Calculated properties

Formula  Space group  Theory  Result
NbNaCl$_{6}$  P312, No. 149  HSE06  computed bandgap 3.35 eV
Al$_{3}$P$_{3}$N$_{8}$  R$\bar{3}$m, No. 166  PBE  magnetic moment per atom 0.00 Bohr magnetons per atom